We ran optB88-vdW//r²SCAN+rVV10 on the reaction [C2H5S]* + Ru(tmm)(CO)3 → [C2H5S]Ru(tmm)(CO)2* + CO (Ru(tmm)(CO)3 = tricarbonyl(trimethylenemethane)ruthenium) at a full inhibitor layer of ethanethiol (bound by EtSH → C2H5S* + ½ H2; 6.1 per nm²), less one molecule per cell, on clean copper (111) surface (slab cell with a surface area of 1.48 nm²) (remark: not checked against measurements) and found that its ΔE, separated reactants → adsorbed products is 0.83 eV and its ΔE_rxn (separated reactants → separated products) is 0.93 eV.
When the reaction SiHCl(g) → SiHCl* (addition to dangling bonds; the Si atom bridges the two sites) at an atom of a step's edge and the lower terrace's nearest (bare C and bare Si) on otherwise H-covered 4H-SiC(0001) with bilayer steps (2.62 nm² cell) is calculated with r²SCAN+rVV10 (remark: not checked against measurements), the E_rxn (product vs. separated reactants) is -4.81 eV.
When the reaction SiCl2I* → SiClI* + Cl* on Si-terminated Mo3Si(110) is calculated with r²SCAN+rVV10//rev-vdW-DF2 (remark: not checked against measurements), the reaction energy at infinite separation of the adsorbed species is 0.12 eV.
We ran optB88-vdW//rev-vdW-DF2 on the dissociation step c-CH(O)CHCHCHCH(ad) → c-C5H5(ad) + O(ad) on ruthenium (10-15) (remark: not checked against measurements) and found that its reaction energy at infinite separation of the adsorbed species is -1.40 eV.